Simulation summary

MgHgI2 (R-3m), (11-20) surface, 6.1 Å film | AM05 (remark: doubtful: it includes the strain energy of another functional's geometry) | γ_surf 0.1 J/m²
Ba2Pd6GeAs (11-20) (#166), film thickness 10.0 Å | PBEsol | γ_surf 1.0 J/m²
LiCa2AgCl6 (#146), neutral vacancy on the calcium sublattice (site 2 of 2), 30-atom host supercell | PBEsol | average nearest-neighbor outward relaxation at the defect site -0.032 Å | max. displacement of host atoms 1.638 Å
ordered CdS0.5Se0.5 (010) (#59), film thickness 11.0 Å | MS-PBEl (remark: doubtful: it includes the strain energy of another functional's geometry) | γ_surf 0.2 J/m²
Y6Au5Sn (010) (#65), film thickness 7.6 Å | HISS | calculated bandgap 0.0 eV
CsScS2 (R3m) | r²SCAN+rVV10+SOC | electron band mass 0.62 m_e
MgO (11-20) (#186), film thickness 4.9 Å | HSE06 | EA 2.1 eV; vs measured: MgO (Fm-3m): electron affinity 1 eV
IrAgCu2Al4 (#156), neutral aluminum antisite on the copper site (13-fold site), 32-atom cell, chemical potentials of the pure elements | r²SCAN | formation energy 0.3 eV
Mn2CoAl2B2 (#65) | r²SCAN | cell volume per atom 10 Å³ per atom
ordered Si1.5Ge0.5C (100) (#31), film thickness 9.3 Å | PBEsol | γ_surf 1.7 J/m²
NaTbSe2 (11-20) (#166), film thickness 8.2 Å | PBEsol | ionization potential 4.3 eV
Sc3NiAl3Si2 (10-10) (#189), film thickness 5.7 Å | HISS | density of states N(E) averaged over approximately EF ± 0.2 eV 0.317 states/eV per atom